DFT results

SiOCH model surface of methylated a-SiO2 (2.8 Si-CH3/nm², 1.4 OH/nm²), reaction O-H* + SiCl4 → O-SiCl3* + HCl, 1.45 nm² surface unit cell, gas-phase pressure of 10 Pa | transition-state theory on HSE06-D3(BJ)//r2SCAN+rVV10 (remark: r2SCAN+rVV10 missed its lab check on sticking probabilities; one patch of a glass that a learned potential made; the slab may have a lower form) | Arrhenius activation energy for reaction from the adsorbed state (250 °C) 1.00 eV | log10(k/s⁻¹) from the adsorbed state at 250 °C 1.6 | decadic logarithm of the reverse reaction rate constant, k in s⁻¹, at 250 °C -2.4 | decadic logarithm of the reaction probability per incident molecule at 250 °C -9.3